hexagonal lithium peroxide in P6_3/mmc, (10-10) facet by r2SCAN => ionization energy 3.64 eV
HfRhSr2O6 in C2/m by r2SCAN => density 7.16 g/cm³, energy above competing phases 0 meV/atom, cohesive energy 6.00 eV/atom
Hf2ZrGaN in Cmcm by the Boltzmann equation for a metal (on r2SCAN's electron-phonon coupling, with PBEsol's spin-orbit correction) => mean free path of electrons at 300 K in r2SCAN, with any correction for spin-orbit coupling 4.9 nm, phonon-limited resistivity at 300 K 30.81 μΩ cm, resistivity at 300 K of a square wire 8 nm wide in r2SCAN, with any correction for spin-orbit coupling 21.2 μΩ cm, Drude lifetime of the electrons at 300 K in r2SCAN, with any correction for spin-orbit coupling 9.7 fs, ratio of the highest to the lowest resistivity by direction in r2SCAN, with any correction for spin-orbit coupling 5.75, phonon-limited resistivity at 300 K along the best direction in r2SCAN, with any correction for spin-orbit coupling 15.57 μΩ cm
Hf4Zn2O in C2/m by r2SCAN => density 12.21 g/cm³, energy above competing phases 39 meV/atom, cohesive energy 5.45 eV/atom, states at Fermi level 0.63 per eV per atom
Fe2Tm3Ge3 in Cmcm by r2SCAN => density 9.22 g/cm³, energy above competing phases 51 meV/atom, states at Fermi level 0.50 per eV per atom
chalcopyrite copper gallium sulfide by AMSET without the carriers' screening of phonons (r2SCAN's bands fitted to HSE06's, with spin-orbit coupling) => share of polar phonons in the pure crystal's scattering of electrons at 600 K 93 %, ratio of the best axis's peak power factor with electrons at 600 K by AMSET to the worst axis's at that doping 1.0, peak power factor with electrons at 600 K by AMSET along the best axis 6.2 μW/(cm K²), conductivity with 10¹⁹ electrons per cm³ at 600 K by AMSET 163 S/cm, mobility with 10¹⁹ electrons per cm³ at 600 K by AMSET 102 cm²/(V s)
Sc2GeTe4 in R-3m by r2SCANh (remark: without LO-TO splitting) => highest zone-center phonon 251 cm⁻¹
Al3Co4Ti in I4/mmm by r2SCAN => shear modulus 123 GPa, Young's modulus 299 GPa
β-copper pyrovanadate in C2/c by r2SCAN => magnetic moment 0.00 μB per atom
inverse spinel Zn2SnO4 in Imma by HSE06 => theoretical least direct gap 2.84 eV, theoretical band gap with spin-orbit coupling 2.84 eV
In3Nb12Ta in Pmmm by the Boltzmann equation for a metal (r2SCAN, scaled by Ziman's formula, with PBEsol's spin-orbit correction) => phonon-limited resistivity at 77 K by Ziman's formula in r2SCAN, with any correction for spin-orbit coupling 34.32 μΩ cm
Li2CaSiO4 in I-42m by r2SCAN+rVV10 => bulk modulus 107 GPa